Simulation summary

- decomposition of adsorbed SiBr₄ to adsorbed SiBr₃ and adsorbed Br on silicon-terminated HfSi(210) (indexed with b < c < a): RPBE//rev-vdW-DF2 (remark: not checked against measurements) ΔE_rxn (species adsorbed separately) -2.12 eV
- gas-phase reaction WCl4(NMe2)2 → WCl3(NMe2)2 + Cl: a collision-limit estimate on ωB97M-V//PBE0-D3(BJ) (remark: not checked against measurements; unsure, as CCSD(T) disagrees) upper limit of log10 k∞ (k∞ in s⁻¹) at 200 °C -7.8, upper limit of log10 k∞ (k∞ in s⁻¹) at 300 °C -3.4, upper limit of log10 k∞ (k∞ in s⁻¹) at 400 °C -0.4
- α-Ge, vacancy, most stable configuration of each charge state: DFT-r2SCAN (remark: the spin is unsure) defect relaxation volume in charge state -1 at EF = E_VBM -16.4 Å³, trace of the relaxation volume tensor for q = -1, EF at the CBM -23.9 Å³, slope of defect formation energy vs. (001) biaxial tensile strain, charge state -1, Fermi level at VBM 96 meV/%, rate of change of formation energy with axial tensile strain, stress applied along [110] only, charge -1, electron chemical potential at the valence band maximum 47 meV/%
- Si(111) with a monolayer of H (one on each outermost Si atom), etch step (*Si)SiH2Cl → *SiCl + SiH2(g) (SiH2 leaving), 1.15 nm² supercell: RPBE//r2SCAN+rVV10 (remark: r2SCAN+rVV10 missed its lab check on desorption) ΔEr (final state: separated products) 2.39 eV
- CHC* → CH* + C* on Si-terminated Mo₃Si(110): harmonic transition-state theory on rev-vdW-DF2 (remark: this method missed its lab check on barriers) log10 k_fwd (s⁻¹) at 200 °C -3.1, log10 k_fwd (s⁻¹) at 300 °C -0.2, log10 k_fwd (s⁻¹) at 400 °C 1.9, log10 of the reverse rate coefficient in s⁻¹ per surface site at 300 °C, for unit coverages of the reacting species 6.7
- gas-phase dissociation SnEt2Cl2⁺ → SnEtCl2⁺ + C2H5: ωB97M-V//ωB97X-D3(BJ) (remark: not checked against measurements) fragmentation energy at 0 K 1.26 eV
- elementary step RhF₅* + AlH₃F* → RhHF₅* + AlH₂F* on Al/Rh-terminated RhAl(110): harmonic transition-state theory on rev-vdW-DF2 (remark: this method missed its lab check on barriers; the surface itself rearranges; only an estimate, as no saddle converged; further bonds break past the saddle) log10 of the reverse rate coefficient in s⁻¹ per surface site at 300 °C, for unit coverages of the reacting species 12.1
- ZrO₂ in the tetragonal P42/nmc phase with 12.5% indium and 12.5% tantalum substitution on the cation sublattice, 0 GPa, Zr₂₄In₄Ta₄O₆₄ quasirandom supercell, single configuration: DFT-r2SCAN (remark: the same calculation in r2SCAN+rVV10 missed its lab check; the tetragonal cell has distorted in this method) relative energy (polar Pca2_1 phase = 0) 22.9 meV per formula unit
- bond scission in NH₂* yielding NH* + H* on hexagonal MoSi₂(101̄1) terminated by Si atoms: optB88-vdW//rev-vdW-DF2 (remark: not checked against measurements) ΔE_rxn (species adsorbed separately) 0.10 eV
- the transition state of the gas-phase abstraction TiI4 + CH3 → TiI3 + CH3I, doublet path: ωB97X-D3(BJ) Ti-I distance (breaking bond) 2.61 Å, Ti-I Mayer bond order (breaking bond) 0.88, incipient C–I bond distance 2.44 Å, Mayer bond order (MBO) of the C–I bond being formed 0.56
- gas-phase reaction ZnCl(StBu) → ZnCl(SH) + Me2C=CH2: PBE0-D3(BJ) magnitude of the imaginary vibrational frequency at the first-order saddle point 946 cm^-1, breaking C-H bond length in the transition state 1.195 Å, breaking S-C bond length in the transition state 2.902 Å, S···H separation in the TS structure for the nascent bond 1.987 Å
- perovskite SrTiO3 with 1 Si for Ti in 4 formula units, stress-free, space group P4/m, pseudocubic axes a ≤ b ≤ c: PBEsol on r2SCAN+rVV10 geometries (remark: not checked against measurements) mean Z*aa(Ti) 6.86 e, site-averaged b-axis Born effective charge of titanium 6.86 e, mean titanium Born dynamical charge along c 6.78 e, mean Z*aa(O) -3.01 e, site-averaged b-axis Born effective charge of oxygen -3.01 e, mean oxygen Born dynamical charge along c -2.99 e
- chlorine at the coincidence-lattice interface between the (001) faces of Mo and TiN, A = 0.79 nm² per solute, coincidence lattice of 8:9 surface meshes, azimuthal rotation 45°, TiN strained by -0.7% and -0.7%: RPBE (remark: the same calculation in r2SCAN missed its lab check; an idealized interface, with no sites tried inside the TiN) ΔW_sep per solute atom (Rice-Wang), solute on the Mo fracture surface, negative for embrittlement -3.54 eV
- 4H-SiC (P63mc), S on C's site, 4H polytype, hexagonal (h) C site, charge +2, no free-carrier scattering, 1e20 defects/cm³, averaged over directions: HSE06 (partly with r2SCAN force constants) + T-matrix and Boltzmann transport (remark: the same calculation in r2SCAN missed its lab check on dopants that give free carriers; the defect's scattering is probably a little low) κ_lat(200 K) 570 W/mK, κ_lat(400 K) 207 W/mK, κ_lat(600 K) 131 W/mK
- Pca2₁ Hf₀.₅Zr₀.₅O₂ with In on 12.5% and Ta on 12.5% of the cation sites, 0 GPa, Hf₁₂Zr₁₂In₄Ta₄O₆₄ quasirandom supercell, single configuration: r2SCAN+rVV10 V per cation 33.38 Å³, average anion off-centering along the polar direction, relative to the fluorite sites 0.283 Å
- Ta (Im3̄m, no. 229), under [221] uniaxial tensile stress: DFT-r2SCAN ΔV/V0 at 1% tensile strain 0.3 %, ΔV/V0 at 2.5% tensile strain 0.8 %, ΔV/V0 at 5% tensile strain 1.7 %, ΔV/V0 at 7.5% tensile strain 2.4 %, ΔV/V0 at 10% tensile strain 3.0 %, ΔV/V0 at 12.5% tensile strain 3.8 %
- bare Mo(110) surface, reaction MoOCl4 → MoOCl3* + Cl*, 1.12 nm² surface unit cell: RPBE//r2SCAN+rVV10 (remark: not checked against measurements) ΔEr for forming the adsorbed products from the non-interacting reactants -4.44 eV
- initially bare β-Si3N4(10-10), after adsorbing 2.3 HCl per nm², 1.32 nm² cell: rev-vdW-DF2//r2SCAN+rVV10 (remark: a rebuilt layer, which a real surface needn't reach) modification-induced vacuum level shift, measured against the potential deep inside the slab -0.41 eV
- amorphous In-Zn oxide (In:Zn = 1:3), O atom (bonded to 2 In and 2 Zn; 2.91 Å from the defect) at an O vacancy holding one H (charge +1; as H on metal; the missing O was bonded to 2 In and 2 Zn; nearest metals Zn at 1.8 Å, Zn at 2.3 Å, In at 2.5 Å, In at 2.6 Å and Zn at 2.8 Å): DFT-r2SCAN (remark: not checked against measurements; a learned potential made the glass; without the cell's charged background, about 0.2 eV higher per unit of positive charge; with the core hole its sign may differ) ΔEB(O 1s, initial state) with respect to the pristine-film O average -0.18 eV, change in the atom's initial-state O 1s binding energy on introducing the defect 0.11 eV
- gas-phase reaction RuOF4 → RuOF3 + F: ωB97M-V//PBE0-D3(BJ) (remark: not checked against measurements) molar enthalpy of reaction at 298 K 273.5 kJ/mol
- aqueous [Ge(OH)(H2O)2]⁺, trigonal pyramidal, singlet: ωB97M-V/SMD//B3LYP-D4 with 12 explicit outer waters ⟨Σq_IAO⟩ of the outer waters 0.40 e
- a-InGaZnO₄ (cooling rate 270 K/ps), O atom (bonded to 1 In, 1 Ga and 1 Zn; 3.56 Å from the defect) at interstitial H (charge -1; as a hydroxyl; nearest metals Ga at 2.4 Å, In at 2.6 Å, In at 2.6 Å, Zn at 3.0 Å and Ga at 3.2 Å): LAK on r2SCAN geometries (remark: such values missed their lab check; a learned potential made the glass; it may ionize in a larger cell; metals trap two of the electrons, and in HSE06 such forms are almost never as stable as charge +1; includes a lasting rearrangement of the glass) ¹⁷O C_Q 3.92 MHz
- AgPt₅P (P4/mmm, no. 123), r2SCAN-relaxed structure: DFT-HSE06 (remark: the lattice has imaginary phonons at 295 K in one or more functionals) G/A (ballistic) across (001) 0.790 ×10¹⁵ S/m², G/A (ballistic) across (100) 0.777 ×10¹⁵ S/m², G/A (ballistic) across (110) 0.777 ×10¹⁵ S/m², G/A (ballistic) across (101) 0.793 ×10¹⁵ S/m², G/A (ballistic) across (111) 0.778 ×10¹⁵ S/m²
- monoclinic HfO₂ (space group P21/c) in which aluminum substitutes for 12.5% of the cations, filling one by one consecutive cation layers normal to b of the polar phase, and 3.12% of the oxygen sites are left empty to compensate, relaxed lattice, Hf₂₈Al₄O₆₂ simulation cell: DFT-PBEsol (remark: not checked against measurements) minimum pseudocubic lattice parameter 5.083 Å, intermediate pseudocubic lattice parameter 5.122 Å, longest pseudocubic lattice parameter 5.275 Å
- one Au atom on free-standing monolayer 1T-HfSe2 with two Se vacancies, one in each face and as close as they can be, at the transition state for passing through: r2SCAN+rVV10 (remark: the spin state depends on the k-mesh) Au magnetic moment (Hirshfeld) 0.01 Bohr magnetons, net magnetic moment (spin) 1 Bohr magnetons
- isolated Ru atom dissolved in a-SiOₓ of composition x = 1.5, charge q = +2, EF − E_VBM = Eg/2, mean of the per-cell minimum-energy sites: DD-PBE0 on r2SCAN geometries (remark: not checked against measurements; the glass is a bond-switching model; the glass settled further in some cells) insertion energy relative to an isolated Ru atom -0.50 eV
- gaseous CoCp2, name: bis(cyclopentadienyl)cobalt: B2GP-PLYP-D3(BJ)//ωB97X-D3(BJ) (remark: not checked against measurements; a ground state's spin is unsure) EA (vertical) 0.51 eV, adiabatic electron affinity 0.86 eV
- Ge on In's site near the interface of amorphous Al2O3 on amorphous In3GaZn2O8, 2.3 Å into the amorphous In3GaZn2O8 from interface 1: DFT-r2SCAN (remark: one site in one model; shallow levels aren't counted) stable charge state q for any EF in the a-In₃GaZn₂O₈ gap 1 e
- amorphous SiO2 with 4.1 OH per nm², reaction Ru(tmm)(CO)3 → Ru(tmm)(CO)2* + CO (Ru(tmm)(CO)3 = tricarbonyl(trimethylenemethane)ruthenium) at a full inhibitor layer of (tert-butyl)(dimethylamino)dimethylsilane (bound by SiMe2(tBu)(NMe2) + H* → SiC6H15* + C2H7N; 2.1 per nm²), less one molecule per cell,, 1.45 nm² cell: r2SCAN+rVV10 (remark: one patch of a glass that a learned potential made; the slab has a lower form) reacting Ru–O bond distance at the saddle point 2.86 Å, reacting Ru–C bond distance at the saddle point 2.86 Å
- pristine (100) surface of TiN, ethanethiol adsorbed, 1.16 nm² surface unit cell: r2SCAN+rVV10 Δμ per cell on adsorption (positive for positive end outward) 0.27 e Å, work function change upon adsorption -0.44 eV, ZPE correction to the adsorption energy 0.03 eV, harmonic ΔS of adsorption at 250 °C and 1 bar -157 J/(mol K)
- gaseous MgI, name: magnesium monoiodide: ωB97X-D3(BJ) zero-point vibrational energy 0.021 eV, ω_harm 343 cm^-1
- Al2O3 on GaN(0001), Ga atom (bonded to 4 N at 1.95 to 1.97 Å; 3.7 Å from the defect's centre; 1.6 Å into the GaN from the interface at the N face (000-1) of GaN) at interstitial H (charge +1; 2.3 Å into the GaN from the interface at the N face (000-1) of GaN) in a stack: HSE06 ΔSCF (remark: atoms' shifts narrowly missed their lab check; one small model of the interface; the glass has partly ordered) Ga 2p chemical shift relative to the same atom in the absence of the defect 0.31 eV